First-principles data

1. Cu$_{6}$Sn$_{5}$(100) deposited on Ni$_{3}$Se$_{2}$(01$\bar{1}$2): r2SCAN+rVV10 ideal work of separation (W$_{sep}$) 1.49 J m⁻², minimum atom–atom distance between film and substrate 2.33 Å, contact potential difference -0.31 eV
2. GaAs(110) deposited on SiGe(110), coincidence cell 2: r2SCAN+rVV10 ideal work of adhesion 1.63 J m⁻², d$_{min}$ across the interface 2.40 Å, dipole at the interface -0.28 eV
3. WTeSe/MoSeS vdW heterojunction: r2SCAN+rVV10 with HSE06 band edges (remark: this method failed a lab check: barrier for holes) valence band offset of the bottom layer with respect to the top layer -0.862 eV
4. P41212 TeO2(100) on R-3m RbDyS2(11-20): r2SCAN+rVV10 with HSE06 band edges (remark: 4f levels left out) valence band offset of the film with respect to the substrate -0.86 eV, conduction band offset of the film with respect to the substrate 0.13 eV